Simulation summary

BaCF [C2/m], (20-1) surface, ending in F over C | r2SCAN | E − E_VBM of occupied surface states: 0.28 eV | isotropic surface stress f (tensile positive): 0.4 N/m
shimazakiite-4O (Ca₂B₂O₅), (102) surface, top layer O (out of CaBO₂), then Ca (out of CaO), BO, O (out of CaO), CaBO (out of CaBO₂) and CaO₂ | r2SCAN | E − E_VBM of occupied surface states: 0.29 eV | E_CBM − ESS (lowest unoccupied surface state): 0.61 eV | isotropic surface stress f (tensile positive): 0.1 N/m
MgCrO4 [Cmcm], (112) surface, ending in O over O | r2SCAN | E − E_VBM of occupied surface states: 0.53 eV | isotropic surface stress f (tensile positive): 0.3 N/m
Ba₂Si₃O₈ [#14], (100) surface, top layer O, then Ba | r2SCAN | E − E_VBM of occupied surface states: 0.67 eV | E_CBM − ESS (lowest unoccupied surface state): 0.15 eV | isotropic surface stress f (tensile positive): 0.3 N/m
CaNi(CO₃)₂ [#148], (0001) surface, top layer a half layer of Ni, then CO₃ | r²SCAN+U | E − E_VBM of occupied surface states: 0.36 eV | E_CBM − ESS (lowest unoccupied surface state): 1.17 eV | isotropic surface stress f (tensile positive): 0.1 N/m
CaAl₂Ge₂O₈ [#147], (101̄0) surface, top layer a half layer of CaO₂, then AlGeO | r2SCAN | E − E_VBM of occupied surface states: 0.88 eV | E_CBM − ESS (lowest unoccupied surface state): 0.13 eV | isotropic surface stress f (tensile positive): 2.1 N/m
Sr₂ZnGe₂OS₆ [#113], (201) surface, top layer S, then S | r2SCAN | E − E_VBM of occupied surface states: 0.90 eV | isotropic surface stress f (tensile positive): 0.3 N/m
Ba₃Lu₂O₆ [#139], (103) surface, top layer Ba, then 2 O | r2SCAN | E − E_VBM of occupied surface states: 0.38 eV | E_CBM − ESS (lowest unoccupied surface state): 0.61 eV | isotropic surface stress f (tensile positive): 0.3 N/m